DFT results

crystal	symmetry	system	method	remark	result
TaNb15	Cmmm	neutral Nb vacancy (site 3 of 7), 32-atom cell	r2SCAN meta-GGA	-	density of states within about 0.4 eV of the Fermi level 1.320 states/eV per atom
tetragonal InSn3	I4/mmm	silver-for-indium substitution (AgIn), on 1 of 9 sublattice sites	HSE06 hybrid DFT	-	density of states within about 0.4 eV of the Fermi level 0.463 states/eV per atom
tetragonal Sr2Pd4ZnSi3	P-4m2	-	GGA-PBEsol	-	density of states within about 0.4 eV of the Fermi level 0.506 states/eV per atom
monoclinic CuAu2Te4	C2/m	selenium-for-tellurium substitution (SeTe) (7-fold site), on 1 of 16 sublattice sites	optB88-vdW	-	density of states within about 0.4 eV of the Fermi level 0.482 states/eV per atom
tetragonal Zr5Mo	P4/mmm	tantalum-for-zirconium substitution (TaZr) (next to 4 Mo and 9 Zr), on 1 of 20 sublattice sites	HSE06 hybrid DFT	doubtful: the cells may differ in a second way, such as a distortion that only some of them made, so their differences needn't come from the stated change	density of states within about 0.4 eV of the Fermi level 1.039 states/eV per atom
Sr6PtBi2	P-62m	-	r2SCAN meta-GGA	-	density of states within about 0.4 eV of the Fermi level 0.557 states/eV per atom
rhombohedral Au5Sn	R32	zirconium-for-tin substitution (ZrSn), on 1 of 4 sublattice sites	r2SCAN+SOC	-	density of states within about 0.4 eV of the Fermi level 0.319 states/eV per atom
tetragonal CaZrIr2	P4/mmm	neutral calcium vacancy (VCa), supercell of 32 atoms	r2SCAN meta-GGA	-	density of states within about 0.4 eV of the Fermi level 0.370 states/eV per atom
cubic Pt7Cu	Fm-3m	-	AM05	-	density of states within about 0.4 eV of the Fermi level 1.177 states/eV per atom
trigonal TaSn3S8	P-3m1	selenium-for-sulfur substitution (SeS) (site 4 of 4), on 1 of 24 sublattice sites	BEEF-vdW	-	density of states within about 0.4 eV of the Fermi level 0.189 states/eV per atom
monoclinic CaLa2InO	P2/m	lead-for-indium substitution (PbIn), on 1 of 6 sublattice sites	GGA-PBEsol	-	density of states within about 0.4 eV of the Fermi level 0.597 states/eV per atom
tetragonal V5Sb4	I4/m	molybdenum-for-vanadium substitution (Mo_V) (12-fold site), on 1 of 15 sublattice sites	OFR2	-	density of states within about 0.4 eV of the Fermi level 0.723 states/eV per atom
Ni9Si2Sb	P4/mmm	neutral Sb-on-Ni antisite (site 4 of 4), 48-atom cell	r2SCAN meta-GGA	-	density of states within about 0.4 eV of the Fermi level 0.620 states/eV per atom
tetragonal Sr2Pt4NiGe3	P-4m2	gallium-for-platinum substitution (GaPt) (site 2 of 3), 6.25% Ga doping	r2SCAN meta-GGA	-	density of states within about 0.4 eV of the Fermi level 0.649 states/eV per atom
hexagonal ZrTa2AlC2	P63/mmc	hafnium-for-zirconium substitution (HfZr), on 1 of 8 sublattice sites	GGA-PBEsol	-	density of states within about 0.4 eV of the Fermi level 0.283 states/eV per atom
monoclinic Au4In3SnSb4	Cm	neutral indium on the antimony site (InSb) (site 2 of 4), supercell of 36 atoms	GGA-PBEsol	-	density of states within about 0.4 eV of the Fermi level 0.370 states/eV per atom
tetragonal Au3Ag12Cu	P4/mmm	mercury-for-gold substitution (HgAu) (site 1 of 2), on 1 of 6 sublattice sites	r2SCAN meta-GGA	-	density of states within about 0.4 eV of the Fermi level 0.270 states/eV per atom
Ba2Au3Sn4As	P-4m2	neutral Sn vacancy (site 2 of 3), 30-atom cell	r2SCAN+SOC	-	density of states within about 0.4 eV of the Fermi level 0.395 states/eV per atom
orthorhombic Ir2Si	Pnma	copper-for-silicon substitution (CuSi), 12.5% Cu doping	v2-sregTM	-	density of states within about 0.4 eV of the Fermi level 0.524 states/eV per atom
rhombohedral Ti7MoC4	R3m	neutral titanium vacancy (VTi) (site 2 of 3), supercell of 24 atoms	HSE06 hybrid DFT	-	density of states within about 0.4 eV of the Fermi level 0.335 states/eV per atom
orthorhombic Rh5Ge2Si	Pbam	zinc-for-silicon substitution (ZnSi), on 1 of 4 sublattice sites	HSE06 hybrid DFT	-	density of states within about 0.4 eV of the Fermi level 0.392 states/eV per atom
tetragonal TiCo5Al4	P4/mmm	-	N12	-	density of states within about 0.4 eV of the Fermi level 0.641 states/eV per atom; largest spin moment on one atom 0.000 μB
rhombohedral Ba2ZnAl	R3m	indium-for-aluminum substitution (InAl), on 1 of 7 sublattice sites	vdW-DF2	-	density of states within about 0.4 eV of the Fermi level 1.174 states/eV per atom
trigonal Mo2C (dimolybdenum carbide)	P-31m	gold-for-molybdenum substitution (AuMo), on 1 of 18 sublattice sites	r2SCAN meta-GGA	-	density of states within about 0.4 eV of the Fermi level 0.571 states/eV per atom